{"compound": "(001) BeLi2Pd2 surface", "space_group": "No. 71", "method": "r2SCAN", "work function Φ [eV]": 2.6}
{"compound": "(111) CsCl-type nickel monosilicide surface", "system": "NM calculation", "measured": "NiSi (Pnma): work function = 4.82 eV", "method": "r2SCAN", "work function Φ [eV]": 4.7}
{"compound": "(111) Pd2SnY surface", "space_group": "No. 225", "method": "r2SCAN", "work function Φ [eV]": 4.5}
{"compound": "(100) As4CsIr3Ru surface", "space_group": "No. 28", "method": "r2SCAN", "work function Φ [eV]": 2.0}
{"compound": "(001) SiTeTh surface", "space_group": "No. 139", "method": "r2SCAN+rVV10", "work function Φ [eV]": 5.1}
{"compound": "(111) N3NbTi2 surface", "space_group": "No. 129", "method": "r2SCAN", "work function Φ [eV]": 2.9}
{"compound": "CaYPt", "space_group": "Pnma", "system": "(201) surface", "method": "r2SCAN", "work function Φ [eV]": 2.8}
{"compound": "platinum manganese (MnPt)", "space_group": "No. 62", "system": "(010)-oriented surface", "method": "r2SCAN", "work function Φ [eV]": 4.8}
{"compound": "(11-24) Pd2SnSr surface", "space_group": "No. 194", "method": "r2SCAN", "work function Φ [eV]": 3.5}
{"compound": "(213) AlGa2Zr surface", "space_group": "No. 139", "method": "r2SCAN", "work function Φ [eV]": 3.9}
{"compound": "CoAl3", "space_group": "C2/m", "system": "(110) surface, no spin", "method": "r2SCAN", "work function Φ [eV]": 4.4}
{"compound": "Ta2BSe2", "space_group": "R-3m", "system": "(0001) surface", "method": "r2SCAN+rVV10", "work function Φ [eV]": 5.3}